Calculations on Ga₂AlN₃ (No. 44) with rev-vdW-DF2 yield a formation energy of -0.9 eV per atom. With DFT-r2SCAN, we obtain for LiZnF₃ (No. 161) a formation energy of -2.8 eV per atom. Calculations on BeHgGe₂As₄ (No. 82) with DFT-r2SCAN yield a formation energy of -0.1 eV per atom. Calculations on Ga₂SiO₄F₂ (No. 62) with DFT-HSE06 yield a formation energy of -2.5 eV per atom. Calculations on Sn₅SbTe₄ (No. 139) with r²SCAN+rVV10 yield a formation energy of -0.2 eV per atom. Calculations on Y₃GaO (No. 62) with DFT-r2SCAN yield a formation energy of -1.6 eV per atom. Calculations on Ba5(BO3)3(CN) (C2221) with DFT-r2SCAN yield a formation energy of -2.7 eV per atom. With r²SCAN+U, we obtain for BaCu₃Sn₄O₁₂ (No. 204) a formation energy of -1.7 eV per atom. With DFT-r2SCAN, we obtain for KEuIrH₆ (No. 216) a formation energy of -0.6 eV per atom. With r²SCAN+U, we obtain for Sm2CoMnO6 (P21/c) a formation energy of -2.8 eV per atom. With DFT-r2SCAN, we obtain for Ac₄P₃S (No. 65) a formation energy of -1.9 eV per atom. With DFT-r2SCAN, we obtain for MnPtAl (P-62m) a formation energy of -0.7 eV per atom. Calculations on CuIn₃P₂S₂ (No. 115) with DFT-r2SCAN yield a formation energy of -0.5 eV per atom. Calculations on Mn₅VO₈ (No. 12) with r²SCAN+U yield a formation energy of -2.2 eV per atom. With DFT-r2SCAN, we obtain for Hf₂NbMn₈Al (No. 156) a formation energy of -0.1 eV per atom. Calculations on Zn₃InAlO₆ (No. 160) with DFT-HSE06 yield a formation energy of -1.9 eV per atom. With DFT-HSE06, we obtain for LiCuCO₃ (No. 73) a formation energy of -1.4 eV per atom. Calculations on NbFe₆Ge₆ (No. 191) with DFT-r2SCAN yield a formation energy of -0.1 eV per atom. Calculations on CuInSnS₄ thiospinel (No. 74) with DFT-r2SCAN yield a formation energy of -0.6 eV per atom. With DFT-r2SCAN, we obtain for Pr₃In₂Sn₃ (No. 63) a formation energy of -0.8 eV per atom. With r²SCAN+rVV10, we obtain for BaHgO₂ (No. 166) a formation energy of -1.8 eV per atom. Calculations on SrLa₅Bi₆ (No. 12) with r²SCAN+rVV10 yield a formation energy of -1.2 eV per atom. Calculations on Ag₄Mo₅O₁₇ (No. 2) with DFT-r2SCAN yield a formation energy of -1.7 eV per atom. With r²SCAN+rVV10, we obtain for La₄O₄Se₂S (No. 38) a formation energy of -3.2 eV per atom.